{"formula": "Co at the Σ7 (111) twist grain boundary in fcc Cu", "case": "GB solute coverage = 0.86 atoms nm⁻²", "xc": "r2SCAN", "remark": "this method missed its lab check; the solute's site lies off the boundary plane", "min. E_seg, E(most stable segregation site) − E(most stable site in bulk Cu) [eV]": 0.00}